At the r²SCAN level, the (110) surface of Ag3PdF7 (Cm) (ending in F over Ag, F and F, from the bulk band edges) shows an electron affinity of 5.81 eV.
At the r2SCAN+U+rVV10 level, CdI2-type Br₂Co (0001) (terminated by Br over Co) shows an out-of-plane displacement of outer bromine atoms (positive away from the slab centre) of 0.01 angstrom.
According to r²SCAN, a random alloy of Sn0.238Ti0.762O2 (P42/mnm) has an E_form of -2.95 eV per atom.
At the r²SCAN level, C14 Mn₂Ti (101̄0) (terminated by Mn over 2 Ti) shows an out-of-plane displacement of outer manganese atoms (positive away from the slab centre) of 0.16 angstrom.